First-principles data

Task: estimate the r²SCAN+D3(BJ) result for In (indium metal) (Fm-3m, cubic).
Answer: total energy with respect to the body-centered cubic phase -21.94 meV/atom

Q: What does WC give for hcp elemental iron (remark: doubtful: it includes the strain energy of another functional's geometry)?
A: The total energy with respect to the body-centered cubic phase is -36.74 meV/atom.